Calculated properties

Task: estimate the HSE06 ΔSCF on r2SCAN geometries result for the O atom (of those within 4 Å) whose 1s level changes most at an O vacancy holding two H (charge 0) in amorphous oxide with a metal composition of In:Ga:Zn = 1:2:1 (remark: not checked against measurements; a learned potential made the glass; some sites include a lasting rearrangement of the glass).
Answer: O 1s ⟨ΔE_b⟩ over 4 sites (zero at the mean O binding energy of the film without defects) -0.54 eV, XPS binding-energy shift of O 1s from the oxygen average in the defect-free film (lowest value among 4 sites) -0.84 eV, O 1s binding energy minus its mean over O atoms in the defect-free film, highest of 4 sites -0.04 eV and intersite spread in the chemical shift of the O 1s photoelectron binding energy (1σ, 4 sites) 0.37 eV

Task: estimate the HSE06 ΔSCF on r2SCAN geometries result for Si replacing Zr next to a vacant O site in monoclinic O2Zr (#14) (charge +2, on the O site with 4 Zr at 2.15 to 2.27 Å and the O site with 3 Zr at 2.05 to 2.16 Å, atom: O with 1 Si at 1.70 Å and 2 Zr at 2.17 to 2.69 Å, part of the defect) (remark: such values missed their lab check).
Answer: O 1s core-level shift with respect to the site-averaged pristine bulk value 1.18 eV

Q: What does HSE06 ΔSCF give for an O atom (bonded to 2 Hf at 2.08 to 2.22 Å and 2 Zr at 2.10 to 2.44 Å; 2.8 Å into the orthorhombic Hf0.5Zr0.5O2 from the interface) in a stack of o-phase Hf0.5Zr0.5O2(100) on an amorphous Al2O3 layer (remark: atoms' shifts narrowly missed their lab check; one small model of the interface; the alloy is an ordered stand-in)?
A: The O 1s binding energy shift with respect to the average peak position within the orthorhombic Hf0.5Zr0.5O2 is 0.04 eV.

Task: estimate the PBEsol ΔSCF on r2SCAN+rVV10 geometries result for an O atom (bonded to H and C, and to Hf of the surface; donating an H bond to O) of intact adsorbed acetylacetone (enol) on surface-hydroxylated m-HfO2(-111) (2.3 OH_t and 2.3 OH_br per nm²) (0.76 nm⁻² coverage) (remark: not checked against measurements; at best metastable, as a reacted form is lower; a bond of the surface opens).
Answer: core-level O 1s binding-energy shift (relative to O bonded to H and C in gaseous Hacac) -1.29 eV

Task: estimate the HSE06 ΔSCF on r2SCAN geometries result for an O atom (of a hydroxyl; neighbours Zn at 2.14 Å (which has 4 O), In at 2.20 Å (6 O), In at 2.40 Å (6 O); H at 1.002 Å; 1.0 Å from the defect) at interstitial H (charge -1; as a hydroxyl; nearest metals In at 2.2 Å, Zn at 2.4 Å, Zn at 2.5 Å, In at 2.5 Å and In at 2.9 Å) in amorphous oxide with a metal composition of In:Ga:Zn = 5:1:6 (remark: a learned potential made the glass; metals trap two of the electrons, and in HSE06 such forms are almost never as stable as charge +1; includes a lasting rearrangement of the glass; without the cell's charged background, about 0.2 eV higher per unit of positive charge).
Answer: O 1s BE shift vs. mean O BE of the defect-free film 1.21 eV

Q: What does r2SCAN ΔSCF on r2SCAN+rVV10 geometries give for an O atom (in CO; bonded to C, and to Zn of the surface) of reacted CO (turned into CHO2 (with OH from the slab, on In and Zn)) on amorphous InGaZnO4 surface at a coverage of 6.9 OH per nm² (0.86 nm⁻² coverage) (remark: not checked against measurements; one small patch, and a learned potential made the glass; the surface is metastable, as it has a lower form; other products may be lower)?
A: The O 1s core-level shift (CLS) from the line of O bound to C in gas-phase CO is -5.45 eV, the O 1s initial-state shift vs. C-bound O in CO(g) is -2.22 eV and the O 1s BE shift due to final-state effects, referenced to O bound to C in CO vapor is -3.23 eV.

Task: estimate the r2SCAN ΔSCF result for an O atom (neighbours Ga at 1.80 Å (which has 4 O), Zn at 2.02 Å (4 O), Zn at 2.02 Å (5 O)) in amorphous Ga-Zn oxide (Ga:Zn = 1:2) (defect-free, quenched sample 2) (remark: not checked against measurements; a learned potential made the glass).
Answer: O 1s BE shift vs. mean O BE of the defect-free film -0.03 eV

Task: estimate the r2SCAN ΔSCF result for N at an interstitial site in monoclinic Ga2O3 (charge -1, on the O site with 3 Ga at 1.84 to 1.94 Å, atom: O with 1 N at 1.44 Å and 2 Ga at 1.98 Å, part of the defect) (remark: such values missed their lab check).
Answer: O 1s core-level shift with respect to the site-averaged pristine bulk value -0.33 eV, initial-state O 1s binding-energy shift with respect to the O site average in the pristine crystal -0.59 eV and final-state contribution to the O 1s core-level shift relative to the average over O sites in the perfect crystal 0.26 eV

Task: estimate the PBEsol ΔSCF on r2SCAN+rVV10 geometries result for an O atom (bonded to 2 H, and to Ru of the surface) of intact adsorbed H2O on clean Ru(0001) surface (0.99 nm⁻² coverage) (remark: not checked against measurements).
Answer: shift in O 1s core ionisation energy (binding energy plus adsorbate-free surface work function) relative to oxygen attached to 2 H in H2O gas -1.62 eV

Task: estimate the HSE06 ΔSCF on r2SCAN geometries result for an oxygen–zirconium divacancy in zircon (O4SiZr) (charge -2, atom: O with 2 Si at 1.65 to 1.76 Å and 1 Zr at 2.35 Å, 4.2 Å from the defect) (remark: such values missed their lab check).
Answer: binding-energy shift of the O 1s photoemission peak from its position in the defect-free material 1.04 eV

Task: estimate the r2SCAN ΔSCF on HSE06+D3(BJ) geometries result for an O atom (bonded to 3 Al at 1.79 to 1.83 Å; 3.0 Å from the defect's centre; 2.3 Å into the amorphous Al2O3 from the interface) at an O dangling bond (backed by one Al) (charge +1; 0.2 Å into the amorphous Al2O3 from the interface) in a stack of amorphous Al2O3 on monolayer MoS2 (remark: atoms' shifts narrowly missed their lab check; one small model of the interface; atoms move off their sites).
Answer: O 1s core-electron binding energy shift (ΔCEBE), zeroed at the interior average of the amorphous Al2O3 film without the defect 1.41 eV

Q: What does HSE06 ΔSCF on r2SCAN geometries give for Ga on In's site next to a vacancy of In in bixbyite In2O3 (Ia-3) (charge -3, on the In site with 6 O at 2.18 Å and the In site with 6 O at 2.13 to 2.23 Å, atom: O with 1 Ga at 1.87 Å and 2 In at 2.12 to 2.15 Å, 1.9 Å from the defect) (remark: such values missed their lab check)?
A: The binding-energy shift of the O 1s photoemission peak from its position in the defect-free material is -1.72 eV.